Computed values

Calculations on P on O's site in ZnInGaO4 in R3m (ordered model, (3 Ga + 1 Zn)-coordinated O site, charge -1, no free-carrier scattering, 1e20 defects/cm³) with r2SCAN + T-matrix and Boltzmann transport (remark: this method missed its lab check on dopants that give free carriers; the defect's scattering is probably a little low; the real, disordered material conducts heat much less well) yield a mean phonon-defect scattering rate (0.5 THz) of 0.12 ns⁻¹ and a mean phonon-defect scattering rate (1 THz) of 2.6 ns⁻¹.
With r2SCAN + T-matrix and Boltzmann transport, we obtain for P on O's site in monoclinic HfO2 in P21/c (threefold O site, charge -1, P relaxed off the site, no free-carrier scattering, 1e20 defects/cm³) (remark: this method missed its lab check on dopants that give free carriers; the defect's scattering is probably a little low; the host's anharmonic force constants fit less well than usual) a mean phonon-defect scattering rate (1.5 THz) of 5.7 ns⁻¹, a mean phonon-defect scattering rate (2 THz) of 34 ns⁻¹, a mean phonon-defect scattering rate (3 THz) of 81 ns⁻¹, a mean phonon-defect scattering rate (4 THz) of 81 ns⁻¹, a mean phonon-defect scattering rate (6 THz) of 130 ns⁻¹ and a mean phonon-defect scattering rate (8 THz) of 150 ns⁻¹.
Calculations on Co substituting for Si in 3C-SiC in F4̄3m (neutral charge state, 1 unpaired electron, defect concentration 1 × 10²⁰ cm⁻³) with r2SCAN + T-matrix and Boltzmann transport (remark: this method missed its lab check; leaves out scattering by the defect's spin or reorientation; rough, as its spin state depends on the k-points; rough, as a distortion around the defect is nearly unstable) yield a mean phonon-defect scattering rate (2 THz) of 2400 ns⁻¹, a mean phonon-defect scattering rate (3 THz) of 360 ns⁻¹, a mean phonon-defect scattering rate (4 THz) of 190 ns⁻¹, a mean phonon-defect scattering rate (6 THz) of 230 ns⁻¹, a mean phonon-defect scattering rate (8 THz) of 170 ns⁻¹ and a mean phonon-defect scattering rate (12 THz) of 88 ns⁻¹.
Calculations on Pt substituting for Ga in ZB GaAs (defect charge +1, concentration 1e20 cm⁻³, carrier-phonon scattering not included) with r2SCAN + T-matrix and Boltzmann transport (remark: this method missed its lab check on dopants that give free carriers; the defect's scattering is probably a little low; rough, as its electronic state depends on the k-points; rough, as its distortion may be an artifact of one k-point; sensitive to a small gap between the defect's levels) yield a mean phonon-defect scattering rate (0.5 THz) of 3.1 ns⁻¹, a mean phonon-defect scattering rate (1 THz) of 300 ns⁻¹, a mean phonon-defect scattering rate (1.5 THz) of 80 ns⁻¹, a mean phonon-defect scattering rate (2 THz) of 85 ns⁻¹, a mean phonon-defect scattering rate (3 THz) of 68 ns⁻¹ and a mean phonon-defect scattering rate (4 THz) of 53 ns⁻¹.